Calculated properties

## a-SiO₂ terminated by OH at an areal density of 4.1 nm⁻², band of the O-H stretch of hydrogen-bonded OH bonded to Si (the higher in wavenumber of 2 such; one mode per cell) at the reacting site after the step O-H* + SiH3(NiPr2) → O-SiH3* + HNiPr2, computational cell 1.5 nm² in area
rev-vdW-DF2 results
remark: one small patch, and a learned potential made the glass; the product may have lower forms
⟨d⟩ of the stretching bonds: 0.986 Å

## β-Si3N4(0001) with 6.0 NH2 and 6.0 NH per nm², band of the antisymmetric N-H stretch of hydrogen-bonded NH2 bonded to Si (the lower in wavenumber of 2 such; 3 modes per cell) at the reacting site after the step N-MoF5* + NH3 → N-MoF4(NH2)* + HF (earlier: MoF6 binds at N-H and loses F as HF; one surface proton had also moved), 1.5 nm² cell
DFT (PBEsol) results
remark: the product may have lower forms
⟨d⟩ of the stretching bonds: 1.025 Å

## bare buckled-dimer Si(100)-p(2×2) surface, band of the Si-Cl stretch of Cl bonded to Si (mixed with the motion of the slab's own bonds; one mode per cell) at the reacting site after the step HfCl4 → HfCl3* + Cl*, computational cell 1.2 nm² in area
DFT (PBEsol) results
remark: the product may have lower forms
⟨d⟩ of the stretching bonds: 2.078 Å

## hydroxylated MgO(111), with 13.1 bridging OH per nm², band of the symmetric Si-C stretch of CH3 bonded to Si (one mode per cell) at the reacting site after the step O-H* + SiMe3(NMe2) → O-SiMe3* + HNMe2, computational cell 0.9 nm² in area
DFT (PBEsol) results
remark: the product may have lower forms
⟨d⟩ of the stretching bonds: 1.895 Å

## AlN(101̄0) fully covered with Al–NH₂ and N–H groups (one adsorbate per top-layer Al or N), band of the antisymmetric N-H stretch of weakly hydrogen-bonded NH2 bonded to Al (4 modes per cell) at the reacting site before the step N-H* + Hf(NMe2)4 → N-Hf(NMe2)3* + HNMe2, computational cell 0.9 nm² in area
DFT (PBEsol) results
⟨d⟩ of the stretching bonds: 1.024 Å

## clean Si0.75Ge0.25(001)-2×1, band of the Si-H stretch of SiH bonded to Ge and two Si (one mode per cell) at the reacting site after the step GeH4(g) → GeH3* + H* (at the two atoms of one dimer (bare Si and bare Si)), computational cell 2.4 nm² in area
rev-vdW-DF2 results
remark: the product may have lower forms
⟨d⟩ of the stretching bonds: 1.506 Å

## NH₂/OH/NH-terminated amorphous Si₂N₂O (1.7, 3.4 and 3.4 groups/nm², respectively), band of the symmetric N-H stretch of NH2 bonded to Si (2 modes per cell), computational cell 1.2 nm² in area
rev-vdW-DF2 results
remark: one small patch, and a learned potential made the glass
⟨d⟩ of the stretching bonds: 1.021 Å

## hydroxylated rutile SnO2(110), with 4.7 terminal OH and 4.7 bridging OH per nm², band of the O-H stretch of hydrogen-bonded OH bonded to two Sn (6 modes per cell), 1.3 nm² cell
rev-vdW-DF2 results
⟨d⟩ of the stretching bonds: 1.027 Å

## hydroxylated m-HfO₂(001) with 7.6 bridging OH/nm², band of the O-H stretch of hydrogen-bonded OH bonded to two Hf (3 modes per cell) at the reacting site before the step O-H* + HfCl4 → O-HfCl3* + HCl, computational cell 1.1 nm² in area
rev-vdW-DF2 results
⟨d⟩ of the stretching bonds: 0.995 Å

## hydroxylated monoclinic ZrO2(-111), with 4.5 bridging OH per nm², band of the O-H stretch of OH bonded to two Zr (4 modes per cell) at the reacting site before the step O-H* + MoO2Cl2 → O-MoO2Cl* + HCl, 1.3 nm² cell
DFT (PBEsol) results
⟨d⟩ of the stretching bonds: 0.975 Å

## otherwise H-covered 3C-SiC(001)-2×1, band of the Si-C stretch of CH bonded to C and Si (mixed with the motion of the slab's own bonds; 2 modes per cell) at the reacting site after the step C2H2(g) → C2H2* (at the two atoms of one dimer (bare Si and bare Si)), computational cell 1.5 nm² in area
r2SCAN+rVV10 results
remark: the product may have lower forms
⟨d⟩ of the stretching bonds: 1.900 Å
bond-parallel Cartesian force constant k∥ between the two bonded atoms: 13.0 eV/Å²

## Ge(100)-(2×1)-H phase with all dimers doubly occupied as H–Ge–Ge–H, band of the N-C stretch of CH3 bonded to N (mixed with the C-C stretch of CH3 bonded to C; skeletal bend at Hf bonded to Ge and three N; the lower in wavenumber of 2 such; 3 modes per cell) at the reacting site after the step Ge-H* + Hf(NEtMe)4 → Ge-Hf(NEtMe)3* + HNEtMe, computational cell 1.3 nm² in area
r2SCAN+rVV10 results
remark: the product may have lower forms
⟨d⟩ of the stretching bonds: 1.453 Å
bond-parallel Cartesian force constant k∥ between the two bonded atoms: 19.2 eV/Å²
fraction of the band's vibrational character from the assigned motion: 32 %